DFT results

At the PBEsol on r²SCAN geometries level, hafnium diffusing by the vacancy mechanism in tetragonal Al₃Ru₂ (I4/mmm) (starting from an Hf_Ru–V_Ru pair, whose minimum-energy arrangement puts Hf on the Al sublattice) (remark: the same calculation in r2SCAN missed its lab check; an upper bound) shows an activation energy of diffusion at a fixed vacancy concentration of 2.89 eV. According to PBEsol on r²SCAN geometries, scandium diffusing by the vacancy mechanism in cubic Al₂Au (Fm3̄m) (on the Al sublattice, in a pair with one Al vacancy) (remark: the same calculation in r2SCAN missed its lab check) has an activation energy of diffusion at a fixed vacancy concentration of 0.84 eV. According to PBEsol on r²SCAN geometries, niobium diffusing by the vacancy mechanism in cubic AlRh (Pm3̄m) (on the Rh sublattice, in a pair with one Rh vacancy) (remark: the same calculation in r2SCAN missed its lab check; an upper bound) has an activation energy of diffusion at a fixed vacancy concentration of 3.46 eV. According to RPBE on r²SCAN geometries, Au migration by the vacancy mechanism in WC (P-6m2) (on W's site, paired with a vacancy of W) (remark: the same calculation in r2SCAN missed its lab check) has an activation energy of diffusion at a fixed vacancy concentration of 2.96 eV. According to RPBE on r²SCAN geometries, titanium diffusing by the vacancy mechanism in cubic AlRu (Pm3̄m) (starting from an Ti_Ru–V_Ru pair, whose minimum-energy arrangement puts Ti on the Al sublattice) (remark: the same calculation in r2SCAN missed its lab check; an upper bound) has an activation energy of diffusion at a fixed vacancy concentration of 1.90 eV. According to r2SCAN, manganese diffusing by the vacancy mechanism in orthorhombic ZrSi₂ (Cmcm) (Zr-site substitution with a V_Zr partner, c < a < b setting) (remark: this method missed its lab check) has an activation energy of diffusion at a fixed vacancy concentration of 3.91 eV. According to RPBE on r²SCAN geometries, zinc diffusing by the vacancy mechanism in hexagonal AlTa₂C (P6₃/mmc) (on the Al sublattice, in a pair with one Al vacancy) (remark: the same calculation in r2SCAN missed its lab check) has an activation energy of diffusion at a fixed vacancy concentration of 0.69 eV. At the optB86b-vdW on r²SCAN geometries level, Mg migration by the vacancy mechanism in VN (P-6m2) (on V's site, paired with a vacancy of V) (remark: the same calculation in r2SCAN missed its lab check; a structure wasn't relaxed in its final electronic state) shows an activation energy of diffusion at a fixed vacancy concentration of 2.00 eV. At the PBEsol on r²SCAN geometries level, bismuth diffusing by the vacancy mechanism in hexagonal NbN (P6̄m2) (on the Nb sublattice, in a pair with one Nb vacancy) (remark: the same calculation in r2SCAN missed its lab check) shows an activation energy of diffusion at a fixed vacancy concentration of 2.57 eV. According to PBEsol on r²SCAN geometries, chromium diffusing by the vacancy mechanism in cubic AlNi (Pm3̄m) (on the Ni sublattice, in a pair with one Ni vacancy) (remark: the same calculation in r2SCAN missed its lab check; an upper bound) has an activation energy of diffusion at a fixed vacancy concentration of 2.63 eV. At the r2SCAN level, nickel diffusing by the vacancy mechanism in hexagonal NbSi₂ (P6₂22) (on the Nb sublattice, in a pair with one Nb vacancy) (remark: this method missed its lab check; an upper bound) shows an activation energy of diffusion at a fixed vacancy concentration of 4.33 eV. At the optB86b-vdW on r²SCAN geometries level, bismuth diffusing by the vacancy mechanism in hexagonal TiB₂ (P6/mmm) (on the Ti sublattice, in a pair with one Ti vacancy) (remark: the same calculation in r2SCAN missed its lab check; may not be converged with the cell's size; an upper bound) shows an activation energy of diffusion at a fixed vacancy concentration of 4.77 eV.